Computed values

r2SCAN+D3(BJ)-ATM predicts that tetragonal Zr2Pt2GaBi (I-42d) has a min. optical phonon freq. at Γ (imag. as negative) of 83.25 1/cm.
PET-OMAD-S+D3(BJ) (machine-learned potential) predicts that triclinic C16H30Si2 (P-1) (at 2 GPa) has a min. optical phonon freq. at Γ (imag. as negative) of 66.30 1/cm.
BLYP predicts that rhombohedral ZnInPSe (R3m) has a min. optical phonon freq. at Γ (imag. as negative) of 54.46 1/cm.
MACE-MPA-0 (machine-learned potential) predicts that tetragonal Ba4CaO5 (I4/m) has a min. optical phonon freq. at Γ (imag. as negative) of -152.3 1/cm.
MACE-MPA-0 (machine-learned potential) predicts that orthorhombic BaPd2Si (Pmmn) has a min. optical phonon freq. at Γ (imag. as negative) of 48.09 1/cm.
SevenNet-l3i5 (machine-learned potential) gives hexagonal Hf4C2TeSe (P-6m2) a min. optical phonon freq. at Γ (imag. as negative) of 43.39 1/cm.
MACE-MPA-0 (machine-learned potential) predicts that tetragonal BaAl2ZrO6 (I-42m) has a min. optical phonon freq. at Γ (imag. as negative) of -241.2 1/cm.
PET-MAD-S 1.6 (machine-learned potential) predicts that trigonal Fr2HfH6 (P-3m1) has a min. optical phonon freq. at Γ (imag. as negative) of -184.8 1/cm.
PET-MAD-S 1.6 (machine-learned potential) predicts that monoclinic Sr4AsBr5 (C2/m) has a min. optical phonon freq. at Γ (imag. as negative) of 33.88 1/cm.
rVV10 gives triclinic C12H10N2Te2 (P1) (at 1.5 GPa) a min. optical phonon freq. at Γ (imag. as negative) of 46.66 1/cm.
MACE-MPA-0 (machine-learned potential) predicts that monoclinic TiNi3 (P2_1/m) has a min. optical phonon freq. at Γ (imag. as negative) of 90.69 1/cm.
PET-OMat-S (machine-learned potential) predicts that trigonal Ir2CoNiSi2 (P3m1) has a min. optical phonon freq. at Γ (imag. as negative) of 61.36 1/cm.